First-principles data

Ti4Cu2O (Fd-3m), P substituting for O, 1 in 4 | PBEsol+DMFT | largest long-lived d-shell local moment in the paramagnetic state 0.448 Bohr magnetons | largest instantaneous d-shell magnetic moment 1.693 Bohr magnetons
TaNi2Si2 (Fmmm) | PBEsol+DMFT | calculated VBM–CBM gap 0.00 eV